Simulation summary

Crystal, Space group, Case, Functional, Remark, Result
BeZn3S2Se2, Cmm2, +1% biaxial strain in the (001) plane, GLLB-SC, -, theoretical Eg^dir 3.550 eV
LaRu2Sb2, I4/mmm, -, HSE, -, atomic volume 22 Å³/atom
Ti2MoAu, Fm-3m, -, EAM (force field), -, vL (polycrystal) 4.604 km s⁻¹; transverse sound velocity vt of the polycrystalline aggregate 1.977 km s⁻¹; elastic Debye temperature θD 255.8 K
CsYIn2Br5Cl, P1, -, HISS, doubtful, electron effective mass m* 1.05 m₀